Calculated properties

At the r²SCAN+rVV10 level, initially bare Ge(100), with buckled dimers (p(2×2)), after adsorbing 15.6 F per nm² (1.28 nm² cell) (remark: a rebuilt layer, which a real surface needn't reach) shows a mean Bader charge before the modification (surface Ge bonded to 2 F of the added atoms) of 0.07 e, a mean Bader charge after the modification (surface Ge bonded to 2 F of the added atoms) of 1.36 e, a mean length of the intact back bonds to Ge before the modification (surface Ge bonded to 2 F of the added atoms) of 2.484 Å and a mean length of the intact back bonds to Ge after the modification (surface Ge bonded to 2 F of the added atoms) of 2.419 Å.
At the r²SCAN+rVV10 level, initially bare amorphous HfO2, after adsorbing 5.0 HBr per nm² (1.20 nm² cell) (remark: a rebuilt layer, which a real surface needn't reach; one patch of a glass that a learned potential made) shows a mean Bader charge before the modification (surface O bonded to 1 H of the added atoms) of -1.31 e, a mean Bader charge after the modification (surface O bonded to 1 H of the added atoms) of -1.32 e, a mean length of the intact back bonds to Hf before the modification (surface O bonded to 1 H of the added atoms) of 2.061 Å and a mean length of the intact back bonds to Hf after the modification (surface O bonded to 1 H of the added atoms) of 2.188 Å.
According to r²SCAN+rVV10, initially unpassivated aluminum (110) surface with chlorine adsorbed to an areal density of 13.3 atoms/nm² (0.90 nm² slab cell) (remark: a rebuilt layer, which a real surface needn't reach) has a mean Bader charge before the modification (surface Al bonded to 1 Cl of the added atoms) of -0.07 e, a mean Bader charge after the modification (surface Al bonded to 1 Cl of the added atoms) of 0.37 e, a mean length of the intact back bonds to Al before the modification (surface Al bonded to 1 Cl of the added atoms) of 2.786 Å and a mean length of the intact back bonds to Al after the modification (surface Al bonded to 1 Cl of the added atoms) of 2.773 Å.
According to r²SCAN+rVV10, a slab of GaN(0001) passivated with OH on ¾ of its uppermost Ga atoms and H₂O on the remaining ¼, at an added HCl coverage of 1.9 per nm² (1.05 nm² slab cell) (remark: a rebuilt layer, which a real surface needn't reach; the polar slab has an unscreened field; the starting surface has a lower form) has a mean Bader charge before the modification (surface N bonded to 1 H of the added atoms) of -1.66 e, a mean Bader charge after the modification (surface N bonded to 1 H of the added atoms) of -1.49 e, a mean length of the intact back bonds to Ga before the modification (surface N bonded to 1 H of the added atoms) of 1.939 Å and a mean length of the intact back bonds to Ga after the modification (surface N bonded to 1 H of the added atoms) of 1.946 Å.
At the r²SCAN+rVV10 level, initially bare Ru(0001), after adsorbing 4.0 S per nm² (0.76 nm² cell) shows a mean Bader charge before the modification (surface Ru bonded to 1 S of the added atoms) of -0.06 e, a mean Bader charge after the modification (surface Ru bonded to 1 S of the added atoms) of 0.11 e, a mean length of the intact back bonds to Ru before the modification (surface Ru bonded to 1 S of the added atoms) of 2.656 Å and a mean length of the intact back bonds to Ru after the modification (surface Ru bonded to 1 S of the added atoms) of 2.673 Å.
According to r²SCAN+rVV10, a rutile-type SnO₂(110) slab with 7.0 HCl per nm² adsorbed on its originally bare surface (1.29 nm² slab cell) (remark: a rebuilt layer, which a real surface needn't reach; sensitive to the slab's thickness) has a mean Bader charge before the modification (surface Sn bonded to 1 Cl of the added atoms) of 2.54 e, a mean Bader charge after the modification (surface Sn bonded to 1 Cl of the added atoms) of 2.54 e, a mean length of the intact back bonds to O before the modification (surface Sn bonded to 1 Cl of the added atoms) of 2.055 Å and a mean length of the intact back bonds to O after the modification (surface Sn bonded to 1 Cl of the added atoms) of 2.069 Å.
According to r²SCAN+rVV10, chlorine-exchanged hydroxylated α-Al₂O₃(0001) (15.3 bridging OH nm⁻², 10.2 nm⁻² of them replaced by Cl) (1.37 nm² slab cell) (remark: a rebuilt layer, which a real surface needn't reach) has a mean Bader charge before the modification (surface Al bonded to 1 Cl of the added atoms) of 2.60 e, a mean Bader charge after the modification (surface Al bonded to 1 Cl of the added atoms) of 2.57 e, a mean length of the intact back bonds to O before the modification (surface Al bonded to 1 Cl of the added atoms) of 1.887 Å and a mean length of the intact back bonds to O after the modification (surface Al bonded to 1 Cl of the added atoms) of 1.838 Å.
According to r²SCAN+rVV10, Cl adsorbed on clean Si(100)-p(2×2) with tilted dimers, 8.5 atoms/nm² (1.18 nm² slab cell) (remark: a rebuilt layer, which a real surface needn't reach) has a mean Bader charge before the modification (surface Si bonded to 1 Cl of the added atoms) of -0.08 e, a mean Bader charge after the modification (surface Si bonded to 1 Cl of the added atoms) of 0.74 e, a mean length of the intact back bonds to Si before the modification (surface Si bonded to 1 Cl of the added atoms) of 2.348 Å and a mean length of the intact back bonds to Si after the modification (surface Si bonded to 1 Cl of the added atoms) of 2.401 Å.